Simulation summary

HfNbRh<sub>6</sub> in P-6m2, Ru<sub>Rh</sub> defect (site 2 of 2), 1 in 18 by TM => N(E) within ~0.4 eV of E<sub>F</sub> 0.834 states/eV per atom
Ru<sub>2</sub>Co<sub>3</sub>NiAl<sub>6</sub> in Pmmm, V<sub>Al</sub><sup>0</sup> defect (next to 6 Al, 4 Co and 4 Ru), 24-atom cell, from the pure elements by PBEsol => formation enthalpy 4.27 eV